Computed values

ZrTa2VS8 [No. 10] by r2SCAN+D3(BJ) => mass per unit volume 5.272 g/cm^3, average nearest-neighbor distance 2.455 Å, lattice parameter along the a axis 5.998 Å, b-axis length 3.437 Å, unit cell dimension c 11.62 Å, β (conventional cell) 90.07 °
Au4Bi3Sb [No. 139] by r²SCAN => mass per unit volume 12.80 g/cm^3, average nearest-neighbor distance 2.891 Å, lattice parameter along the a axis 5.846 Å, unit cell dimension c 11.66 Å, ⟨d⟩ from the Bi site to its 6 NNs 2.928 Å
RbNa2Au3BiP [R3m] by HSE => mass per unit volume 7.502 g/cm^3, average nearest-neighbor distance 2.800 Å, lattice parameter along the a axis 5.989 Å, unit cell dimension c 20.57 Å
NaSrHgBi [F-43m], -3% biaxial strain in the (001) plane by HSE => mass per unit volume 7.254 g/cm^3, average nearest-neighbor distance 3.383 Å, shortest Hg nearest-neighbour distance 3.383 Å, longest center-to-vertex distance in the Hg coordination polyhedron 3.383 Å, relative change in the (001) interplanar spacing 1.751 %
YNi2Cd [No. 194] by r²SCAN => mass per unit volume 7.622 g/cm^3, average nearest-neighbor distance 2.674 Å, lattice parameter along the a axis 4.408 Å, unit cell dimension c 8.252 Å, ⟨d⟩ from the Cd site to its 6 NNs 2.656 Å
Al3S2 [No. 166] by r²SCAN => mass per unit volume 2.837 g/cm^3, average nearest-neighbor distance 2.547 Å, lattice parameter along the a axis 3.460 Å, unit cell dimension c 24.58 Å, ⟨d⟩ from the S site to its 6 NNs 2.565 Å
NbCr5Mo6 [Immm] by r²SCAN => mass per unit volume 9.125 g/cm^3, average nearest-neighbor distance 2.583 Å, lattice parameter along the a axis 4.300 Å, b-axis length 6.090 Å, unit cell dimension c 12.91 Å, ⟨d⟩ from the Cr site to its 8 NNs 2.628 Å
Be2ZnCd2SSe4 [No. 9], P1-ordered, unlike-pair fraction 58% by HSE => mass per unit volume 4.975 g/cm^3, average nearest-neighbor distance 2.310 Å, lattice parameter along the a axis 6.800 Å, b-axis length 20.07 Å, unit cell dimension c 6.802 Å, β (conventional cell) 109.4 °
LiMn2Rh3 [No. 123] by r²SCAN => mass per unit volume 8.917 g/cm^3, average nearest-neighbor distance 2.566 Å, lattice parameter along the a axis 3.002 Å, unit cell dimension c 8.794 Å, ⟨d⟩ from the Li site to its 14 NNs 2.715 Å
Sn2HgSeTe2 [No. 44] by r²SCAN => mass per unit volume 7.236 g/cm^3, average nearest-neighbor distance 2.951 Å, lattice parameter along the a axis 4.365 Å, b-axis length 5.957 Å, ⟨d⟩ from the Sn site to its 6 NNs 3.064 Å
MgLa2HfO6 [No. 148] by HSE => mass per unit volume 7.391 g/cm^3, average nearest-neighbor distance 2.121 Å, lattice parameter along the a axis 5.714 Å, unit cell dimension c 13.74 Å, ⟨d⟩ from the Hf site to its 6 NNs 2.058 Å
β-GeTe by r2SCAN+rVV10 => mass per unit volume 6.351 g/cm^3, average nearest-neighbor distance 2.969 Å, lattice parameter along the a axis 5.938 Å, ⟨d⟩ from the Te site to its 6 NNs 2.969 Å; vs expt.: density = 6.19 g/cm³ (β, cubic), a = 6.012 Å (β, cubic)
L12 Cu3Al [Pm-3m] by GGA-PBEsol => mass per unit volume 7.516 g/cm^3, average nearest-neighbor distance 2.571 Å, lattice parameter along the a axis 3.636 Å, ⟨d⟩ from the Cu site to its 12 NNs 2.571 Å
HfZrSbAs [No. 156] by r²SCAN => mass per unit volume 8.789 g/cm^3, average nearest-neighbor distance 2.738 Å, lattice parameter along the a axis 3.918 Å, unit cell dimension c 26.51 Å
Ta6Pt7 [No. 166] by r²SCAN => mass per unit volume 18.92 g/cm^3, average nearest-neighbor distance 2.685 Å, lattice parameter along the a axis 5.196 Å, unit cell dimension c 27.60 Å, average distance from the Pt site to its first coordination shell 2.799 Å
Pd3Fe7 [No. 12] by GGA-PBEsol => mass per unit volume 9.415 g/cm^3, average nearest-neighbor distance 2.563 Å, lattice parameter along the a axis 13.44 Å, b-axis length 3.641 Å, unit cell dimension c 5.229 Å, β (conventional cell) 101.7 °
In3AlP3As [No. 25] by r²SCAN => mass per unit volume 4.491 g/cm^3, average nearest-neighbor distance 2.504 Å, lattice parameter along the a axis 4.121 Å, b-axis length 4.135 Å, unit cell dimension c 11.70 Å, ⟨d⟩ from the In site to its 4 NNs 2.561 Å
RhIn3 [Pnma], at 4 GPa by r²SCAN => mass per unit volume 9.287 g/cm^3, average nearest-neighbor distance 2.709 Å, shortest distance between rhodium and a neighbouring atom 2.700 Å
CdSn3Se2Te2 [No. 160] by r²SCAN => mass per unit volume 6.365 g/cm^3, average nearest-neighbor distance 3.002 Å, lattice parameter along the a axis 4.341 Å, unit cell dimension c 42.28 Å, ⟨d⟩ from the Sn site to its 6 NNs 3.094 Å
C2N2Te [No. 64] by HSE06+D3 => mass per unit volume 2.609 g/cm^3, average nearest-neighbor distance 1.341 Å, lattice parameter along the a axis 9.109 Å, b-axis length 7.230 Å, unit cell dimension c 13.89 Å, ⟨d⟩ from the Te site to its 2 NNs 2.084 Å
ZrCoAs [No. 129] by r²SCAN => mass per unit volume 7.041 g/cm^3, average nearest-neighbor distance 2.571 Å, lattice parameter along the a axis 4.370 Å, unit cell dimension c 5.559 Å, ⟨d⟩ from the Co site to its 8 NNs 2.591 Å
PbSi6CGe6 [No. 8] by r²SCAN => mass per unit volume 4.794 g/cm^3, average nearest-neighbor distance 2.287 Å, lattice parameter along the a axis 16.80 Å, b-axis length 3.849 Å, unit cell dimension c 9.527 Å, β (conventional cell) 112.1 °
ZrGe [No. 194], initial structure: wurtzite by r²SCAN => mass per unit volume 5.386 g/cm^3, average nearest-neighbor distance 2.684 Å, lattice parameter along the a axis 4.662 Å, unit cell dimension c 5.367 Å, shortest distance between zirconium and a neighbouring atom 2.684 Å
Zr2HfTaC2N2 [No. 12] by r²SCAN => mass per unit volume 10.29 g/cm^3, average nearest-neighbor distance 2.257 Å, lattice parameter along the a axis 10.73 Å, b-axis length 3.233 Å, unit cell dimension c 11.21 Å, β (conventional cell) 100.0 °